Calculated properties

Ni$_6$TiSi$_3$Ge (Amm2) | DFT-r2SCAN | average DOS within approximately ±0.4 eV of the Fermi level: 0.522 states/eV per atom | formation energy referenced to the P-6m2 phases of Ni$_6$TiGe$_4$ and Ni$_6$TiSi$_4$: -5.739 meV atom⁻¹
NbTi3O8 (Pmm2) | TM | average DOS within approximately ±0.4 eV of the Fermi level: 0.490 states/eV per atom
HfZr$_4$C$_2$N$_3$ (I4mm), Ta$_\text{Zr}$ center (site 3 of 4), 1 out of 20 | DFT-HSE06 | average DOS within approximately ±0.4 eV of the Fermi level: 0.223 states/eV per atom
Pt$_2$Sn$_3$ (P6$_3$/mmc), Pb$_\text{Pt}$ center, 6.25% Pb doping | TM | average DOS within approximately ±0.4 eV of the Fermi level: 0.341 states/eV per atom